First-principles data

- Sr3Mg3CdLa (I4mm, #107): vdW-DF-cx (remark: doubtful: it includes the strain energy of another functional's geometry) E_mix (ref. Sr3Mg4La and Sr3Cd4La, both P4/mmm) 5.643 meV atom⁻¹